DFT results

HSE06 hybrid DFT gives monoclinic AlLi5O4 (P2/m) a volumetric mass density of 2.697 g/cc, an average nearest-neighbor distance ⟨dNN⟩ of 1.857 angstrom, an a of 4.969 angstrom, a cell parameter along the b axis of 3.014 angstrom, a length of lattice vector c of 5.170 angstrom and a ∠(a, c) of the conventional cell of 92.23 deg. Experimentally, AlLi5O4 (phase not stated) has a density of 2.22 g/cm³. DFT-LDA predicts that rhombohedral ClF2K (R-3m) (remark: doubtful) has a directionally averaged hole effective mass (harmonic mean) of 3.180 m₀. HSE12 predicts that cubic CuInPtSc (F-43m) (in the ScPtPdIn lattice) has a wavenumber of the lowest-lying optical phonon at the Brillouin zone centre (negative if imaginary) of 68.71 1/cm. DFT-LDA predicts that Ba3SrNb2O9 (P-3m1) (+1.2% biaxial strain in the (0001) plane) has a computed minimum direct band gap of 2.891 eV. DFT (PBEsol) predicts that lithium niobate-type GeO3Zn (-2% strain applied along the [11-20] axis) has an average volume per atom of 9.5 A^3/atom. SevenNet-0 (machine-learned potential) predicts that rhombohedral EuNi3 (R-3m) has a wavenumber of the lowest-lying optical phonon at the Brillouin zone centre (negative if imaginary) of 68.05 1/cm. HISS gives tetragonal Fe2TaZr (P4/mmm) a computed electronic band gap of 0.00 eV. PET-MAD-S 1.6 (machine-learned potential) predicts that orthorhombic AgAl2BaSi (Imm2) has a formation energy per atom of -0.31 eV atom⁻¹.